First-principles data

We ran HSE06 hybrid DFT on C on N's site next to Li on Al's site in wurtzite AlN (P63mc) (charge -2, spin 1/2, about C3v symmetry, nucleus: Al with 4 N at 1.87 to 1.90 Å, 4.25 Å from the atom with the most spin, mean of 6 alike) (remark: the isotropic part lacks core polarization) and found that its smallest-magnitude principal value of the ²⁷Al hyperfine tensor is 0.50 MHz, its intermediate-magnitude principal value of the ²⁷Al hyperfine tensor is 0.93 MHz and its largest-magnitude principal component of A(²⁷Al) is 1.86 MHz.
When F on O's site next to N on O's site in alpha-Al2O3 (R-3c) (charge +1, spin 1/2, about C1 symmetry, nucleus: Al with 5 O at 1.87 to 1.99 Å and 1 N at 1.93 Å, 1.93 Å from the atom with the most spin) is calculated with HSE06 hybrid DFT (remark: the isotropic part lacks core polarization), the smallest-magnitude principal value of the ²⁷Al hyperfine tensor is -10.3 MHz, the intermediate-magnitude principal value of the ²⁷Al hyperfine tensor is -16.6 MHz and the largest-magnitude principal component of A(²⁷Al) is -16.7 MHz.